Simulation summary

At the r²SCAN level, the (100) surface of sodium copper zirconium telluride NaCuZrTe<sub>3</sub> (Pnma) (22.1 Å thick film) shows an EA of 3.51 eV.
At the LDA level, the (001) surface of zirconium tantalum oxide ZrTaO<sub>4</sub> (P2<sub>1</sub>/c) (10.5 Å thick film) shows an EA of 4.38 eV.
At the PBEsol level, a (101)-oriented F2 Ra2 Te1 surface (I4/mmm) (8.5 Å thick film) shows an EA of 0.98 eV.
At the HSEsol level, a (010)-oriented Ca2 I1 N2 surface (C2/c) (8.1 Å thick film) (remark: doubtful: this k-mesh is coarse for a metal) shows an EA of 2.00 eV.